Computed values

Task: estimate the MACE-MPA-0 (machine-learned potential) result for a Cd_Ga center in AlGaCoFe (P4mm, tetragonal) (1 in 8).
Answer: substitution energy 1.87 eV

Q: What does PBE give for As substituting for Te in Cd2STe (P-4m2) (1 in 8) (remark: doubtful)?
A: The substitution energy is 1.39 eV.

Task: estimate the PBE result for a S_N center (site 1 of 2) in β-Si3N4 (P63/m, hexagonal) (1 in 24) (remark: doubtful: it includes the strain energy of another functional's geometry).
Answer: substitution energy 5.36 eV

Task: estimate the MACE-MPA-0 (machine-learned potential) result for a Cd_Tl center in InTlLi5 (R3m, rhombohedral) (1 in 4).
Answer: substitution energy 0.16 eV

Q: What does MACE-MPA-0 (machine-learned potential) give for Ti-site vanadium in Al4CuTi (P4/nmm, tetragonal) (1 in 4)?
A: The substitution energy is 0.54 eV.

Task: estimate the PBEsol result for Y substituting for Mg (site 1 of 2) in MgZn2O3 (Cm) (1 in 6).
Answer: substitution energy -0.82 eV

Q: What does PBE give for a S_N center (next to 4 Ge) in Ge5SiN8 (R-3m, rhombohedral) (1 in 16) (remark: doubtful)?
A: The substitution energy is 3.11 eV.

Q: What does r2SCAN+rVV10 give for Ga substituting for Sn (next to 5 S and 1 Se) in SnSSe (P1) (1 in 8) (remark: doubtful: it includes the strain energy of another functional's geometry)?
A: The substitution energy is 0.94 eV.

Task: estimate the PW91 result for an As_Se center in pyrite-type ZnSe2 (Pa-3, cubic) (1 in 16) (remark: doubtful: it includes the strain energy of another functional's geometry).
Answer: substitution energy 0.86 eV

Task: estimate the optB88-vdW result for As substituting for Se (site 3 of 3) in HfTiSSe3 (P3m1) (1 in 12) (remark: doubtful: it includes the strain energy of another functional's geometry).
Answer: substitution energy 1.65 eV

Task: estimate the SevenNet-0+D3(BJ) (machine-learned potential) result for a Ga_Sn center (site 4 of 4) in Sn2S3Se (P3m1, trigonal) (1 in 12).
Answer: substitution energy 0.31 eV

Task: estimate the SevenNet-0+D3(BJ) (machine-learned potential) result for an As_S center (site 1 of 2) in 4H-SnS2 (P63mc, hexagonal) (1 in 16).
Answer: substitution energy 1.17 eV

Task: estimate the WC result for a Pb_Sb center (site 2 of 2) in GeSb2Te4 (R3m, rhombohedral) (1 in 8) (remark: doubtful: it includes the strain energy of another functional's geometry).
Answer: substitution energy -0.51 eV

Task: estimate the PBE result for Hf substituting for Nb in NbMoN2 (Pmm2) (1 in 8).
Answer: substitution energy -1.02 eV

Q: What does LAK give for Ta substituting for Hf (site 1 of 2) in Hf2GeSiO8 (I-4) (1 in 4) (remark: doubtful: it includes the strain energy of another functional's geometry)?
A: The substitution energy is 3.80 eV.

Q: What does PBEsol give for Al-site vanadium in B2 AlRu (1 in 16)?
A: The substitution energy is -0.04 eV.

Task: estimate the SevenNet-0+D3(BJ) (machine-learned potential) result for a Ge_Sb center (next to 2 Se and 4 Te) in Sb4SeTe5 (P-1, triclinic) (1 in 12).
Answer: substitution energy 0.10 eV

Task: estimate the PBEsol result for a Sb_Ag center in AgAuTe4 (P2/c, monoclinic) (1 in 4) (remark: doubtful).
Answer: substitution energy 0.08 eV

Task: estimate the r2SCAN result for N substituting for O (4-fold site) in InAlO3 (P63/mmc) (1 in 18).
Answer: substitution energy 5.60 eV

Task: estimate the SCAN result for a Si_Sb center (site 1 of 2) in Al4GaAs3Sb2 (Cm, monoclinic) (1 in 6) (remark: doubtful: it includes the strain energy of another functional's geometry).
Answer: substitution energy 0.86 eV

Task: estimate the SevenNet-0 (machine-learned potential) result for a Fe_Mo center in MoNbS2Se2 (P-6m2, hexagonal) (1 in 4) (remark: doubtful: it includes the strain energy of another functional's geometry).
Answer: substitution energy 2.05 eV

Q: What does LDA give for Ni substituting for Co in TiNbCo4 (F-43m) (1 in 16)?
A: The substitution energy is 0.05 eV.

Q: What does r2SCAN+rVV10 give for a Cl_O center in Ba2OI2 (Ibam, orthorhombic) (1 in 10) (remark: doubtful: it includes the strain energy of another functional's geometry)?
A: The substitution energy is 2.21 eV.

Task: estimate the PBE result for a S_N center (next to 1 In, 3 Sc and 2 Y) in InSc2YN4 (I-4m2, tetragonal) (1 in 16).
Answer: substitution energy 1.02 eV

Task: estimate the PET-OMat-S (machine-learned potential) result for a Br_S center (next to 2 Mo and 1 W) in MoW2NbS8 (Pmm2, orthorhombic) (1 in 32) (remark: doubtful: it includes the strain energy of another functional's geometry).
Answer: substitution energy 1.01 eV

Task: estimate the PBE result for Y substituting for Sc in ScAlO3 perovskite (Pnma) (1 in 8) (remark: doubtful: it includes the strain energy of another functional's geometry).
Answer: substitution energy 0.04 eV

Q: What does LDA give for Se substituting for I (3-fold site) in ZrTiN2I2 (Pmm2) (1 in 8) (remark: doubtful: it includes the strain energy of another functional's geometry)?
A: The substitution energy is 1.86 eV.

Task: estimate the r2SCAN result for a Sb_Sn center in Sn3MoS8 (R-3m, rhombohedral) (1 in 6).
Answer: substitution energy 0.30 eV

Task: estimate the vdW-DF-cx result for a Sb_Ge center in GeSiO4 (P-421m, tetragonal) (1 in 4) (remark: doubtful: it includes the strain energy of another functional's geometry).
Answer: substitution energy 3.49 eV

Q: What does PBEsol give for a Co_Fe center (next to 4 Fe, 2 Ni, 2 Pd and 4 Pt) in NiPdPtFe3 (Amm2, orthorhombic) (1 in 18)?
A: The substitution energy is 0.12 eV.

Task: estimate the MACE-MPA-0 (machine-learned potential) result for a Se_As center in a sheet of As (under +2% of biaxial strain in its plane, 1 in 32).
Answer: substitution energy 0.12 eV

Task: estimate the optB88-vdW result for a Sc_La center in 2H-LaBr2 (P63/mmc, hexagonal) (1 in 8) (remark: doubtful: it includes the strain energy of another functional's geometry).
Answer: substitution energy 0.63 eV